{"formula": "double perovskite Ba2NiMoO6", "sg": "Fm-3m", "xc": "r²SCAN+U", "film strain on (0001) sapphire for the best lattice match with symmetry preserved [%]": 13.4, "minimal coincident interface area (MCIA) with sapphire(0001) within 2% strain [Å²]": 85, "misfit strain ε on Co(0001) (optimal simple match with symmetry preserved) [%]": 13.4, "in-plane strain ε at the optimal simple epitaxial match with sapphire(0001) [%]": 13.4}